Calculated properties

When a free-standing (101) film of 6 cation layers cut from polar orthorhombic (Pca21) Hf0.5Zr0.5O2 (polar axis c, Hf and Zr in alternate planes, with 3 H2O taken up on each face and 1 × (H⁺ taken off on the positive face and H⁺ added on the negative face) per 37 Å² cell) is calculated with one-shot HSE06 on r2SCAN+rVV10 orbitals and geometries (remark: not checked against measurements; sensitive to the arrangement of H; the k-mesh can miss a band edge), the ionisation potential at the positive polar surface is 7.61 eV, the ionisation energy at the polarisation's negative face is 6.36 eV, the E_ea (positively polarised face) is 2.05 eV, the electron affinity E_vac − E_C on the side with negative bound polarization charge is 0.79 eV and the calculated band gap (counting any surface states) is 5.57 eV. When a free-standing (211) slab of antipolar orthorhombic (Pbca) HfO₂ with 5 cation layers (indexed with a = 10.0 Å, b = 5.2 Å, c = 5.0 Å, clean slab biaxially strained by -3%) is calculated with one-shot HSE06 on r2SCAN+rVV10 orbitals and geometries (remark: this method missed its lab check; the k-mesh can miss a band edge), the IE from the bulk valence band edge (two-face mean) is 8.62 eV. We ran HSE06 on r2SCAN+rVV10 geometries on a substrate-free ZrO₂ film 6 cation layers thick, cut parallel to the (001) plane of the tetragonal P42/nmc crystal (Miller indices referred to a 3.6 × 3.6 × 5.2 Å cell, NH substituted for O, 2 per 26 Å² surface cell on each side) (remark: not checked against measurements; sensitive to the arrangement of H; the k-mesh can miss a band edge) and found that its E_vac − E_VBM averaged over both surfaces is 5.72 eV, its EA (average of both surfaces) is 1.75 eV and its calculated band gap (counting any surface states) is 3.98 eV.